[r2SCAN+SOC] M-yttrium tantalate, p-type conduction: (S²σ/τ)_max at T = 300 K = 9.4 ×10¹⁰ W/(m K² s), (S²σ/τ)_max at T = 600 K = 22 ×10¹⁰ W/(m K² s), (S²σ/τ)_max at T = 900 K = 30 ×10¹⁰ W/(m K² s)